single Cu adatom on monolayer MoS2 under 3% of biaxial tension by r2SCAN+rVV10 (remark: may depend on the cell and k-mesh) => adatom–S bond length (shortest) at the most stable site 2.22 angstrom, height h at the preferred adsorption site, above the top atom of the clean surface 1.10 angstrom, Bader charge in the ground-state adsorption site 0.57 e, absolute Hirshfeld spin moment of the adatom at its most stable site 0.03 Bohr magnetons